Calculated properties

Task: estimate the HISS result for interstitial H in amorphous In-W-Zn oxide (In:W:Zn = 3:1:2) (remark: a learned potential made the glass; leaves out levels buried in the valence band).
Answer: σ(occupied KS H level) over sites, q = -1 0.31 eV